First-principles data

| Crystal | Symmetry | System | observed | Functional | Remark | Calculated band gap Eg [eV] |
|---|---|---|---|---|---|---|
| Cd15Zn16AlPTe31 | Cm | - | - | HSEsol | - | 1.8 |
| KNa7Ba4Mg4(PO4)8 | P1 | - | - | r2SCAN | - | 5.9 |
| CsHf2Ti4GaSi9Te2 | Imm2 | - | - | r2SCAN+rVV10 | - | 0.0 |
| Ti7In2B12 | R-3m | - | - | r2SCAN | - | 0.0 |
| KZnZrF7 | Cmcm | - | - | HSE06 | - | 8.3 |
| NiHf3S6 | P31m | - | - | HSE06 with spin-orbit coupling | - | 1.2 |
| rutile GeO2 | P42/mnm | - | band gap 4.68 eV (rutile) | G0W0 with spin-orbit coupling | - | 4.3 |
| Tl2CdO2 | P-3m1 | - | - | DD-r2SCANH with spin-orbit coupling | - | 1.4 |
| ordered Ga0.25Al0.75Sb | I-42m | - | - | HSE06 | - | 1.5 |
| CdBeSe2 | Pna21 | - | - | DD-r2SCANH with spin-orbit coupling | - | 3.2 |
| Na2ScGaSe4 | P2/m | - | - | HSE06 | - | 2.1 |
| Ag4O2N2S | Pna21 | start: r²SCAN | - | GW (G0W0 from r2SCAN) | - | 2.2 |
| Mg22Ti6O27 | R-3m | - | - | HSE06 | - | 0.4 |
| ilmenite-type MnGeO3 | - | - | - | HSE06 | - | 3.6 |
| LiBiSI2 | P3m1 | - | - | r2SCAN+D4 | - | 1.2 |
| Na15CuSi16O16N16 | P1 | - | - | HSE06 | - | 5.0 |
| TaNb3Fe4Ru4Al4 | P-43m | - | - | HSE06 | - | 0.8 |
| ZnAl2SiAs4 | I-42m | - | - | HSE06 | - | 1.9 |
| RbBa2Sr2Ca2H5S4 | I4/mmm | - | - | DD-RSH-CAM with spin-orbit coupling | - | 4.4 |
| Sb9Te | P-3m1 | - | - | r2SCAN+D4 | - | 0.0 |
| Ca3Sn2O7 | Amm2 | - | - | r2SCAN | - | 2.9 |
| NdTaO4 | P21/c | - | - | HSE06 | 4f levels left out | 6.3 |
| Na2Zn3O2Se2 | C2/c | - | - | HSE06 | - | 2.5 |
| ordered Sn0.75Ge0.25O2 | C2/c | - | - | HSE06 | - | 3.2 |
| T12-Si | - | - | Si (phase not stated): band gap 1.12 eV (298 K, indirect, bulk) | HSE06 | - | 1.4 |
| FeAl3O6 | R3 | - | - | HSE06 | - | 3.9 |
| AgCuAl2S4 | I-4 | - | - | HSE06 | - | 3.0 |
| (AsF5)15(COF4) | Pm | - | - | rev-vdW-DF2 | - | 3.2 |
| BiW2Se3SBr2Cl | C2 | - | - | HSEsol | - | 2.0 |
| LiGdHg7Cd7Te8Se8 | Pm | - | - | HSE06 | - | 0.9 |
| YScS3 | Pnma | - | - | HSE06 | - | 2.8 |
| MnHfO4(AsO4) | P21/m | - | - | HSE06 | - | 2.9 |